First-principles data

| formula | symmetry | case | functional | remark | result |
|---|---|---|---|---|---|
| RhMnHf2 | P4/mmm | - | DFT-LDA | - | density of states within about 0.2 eV of the Fermi level 0.326 states/eV per atom; mean Fermi velocity 3.792 10⁵ m/s |
| Zr3TaCN3 | Pmm2 | fixed HfZr3CN3 cell | HSE06 hybrid DFT | doubtful: the k-mesh, or the interpolation on it, may be too coarse | density of states within about 0.2 eV of the Fermi level 0.256 states/eV per atom |
| V4NbTa | F-43m | - | r2SCAN meta-GGA | - | density of states within about 0.2 eV of the Fermi level 1.580 states/eV per atom |
| GaNi2Zn | P4/mmm | - | DFT-LDA | - | density of states within about 0.2 eV of the Fermi level 0.545 states/eV per atom; mean Fermi velocity 4.717 10⁵ m/s |
| orthorhombic NiSi | Pnma | uniaxially strained by +1.5% along [010] | HISS | - | density of states within about 0.2 eV of the Fermi level 0.163 states/eV per atom; energy relative to the unstrained cell 1.372 meV/atom; uniaxial stress, positive in tension 2.295 GPa |
| AlTiNi2 | Fm-3m | - | r2SCAN meta-GGA | - | density of states within about 0.2 eV of the Fermi level 0.818 states/eV per atom; mean Fermi velocity 3.224 10⁵ m/s |
| Co2CaSiSb | I4mm | - | DFT-LDA | - | density of states within about 0.2 eV of the Fermi level 0.645 states/eV per atom |
| Ni6Te3Se | R3 | on the lattice of Pd6Te3Se | r2SCAN meta-GGA | - | density of states within about 0.2 eV of the Fermi level 0.546 states/eV per atom |
| HfTiSe2Te2 | Pm | +1.5% biaxial strain in the (100) plane | vdW-DF-C09 | - | density of states within about 0.2 eV of the Fermi level 0.316 states/eV per atom; energy relative to the unstrained cell 3.583 meV/atom; mean in-plane stress, positive in tension 1.666 GPa |
| AlInY2 | Amm2 | fixed Y2InSn cell | MS1 | - | density of states within about 0.2 eV of the Fermi level 0.847 states/eV per atom |
| Ta2Nb2Pt | Cm | +1.2% uniaxial strain along [010] | r²SCAN+SOC | - | density of states within about 0.2 eV of the Fermi level 0.752 states/eV per atom |
| Sn4CdSeTe4 | I4mm | - | r²SCAN+rVV10 | - | density of states within about 0.2 eV of the Fermi level 0.096 states/eV per atom |